melt-quenched amorphous BC:H (44 at.% B, 21 at.% C and 35 at.% H, 2.160 g/cc)
functional: r2SCAN meta-GGA
remark: a learned potential made the glass
static dielectric constant: 11.1

amorphous Si50La40Zr10 oxide
functional: r2SCAN meta-GGA
remark: a learned potential made the glass
static dielectric constant: 13.5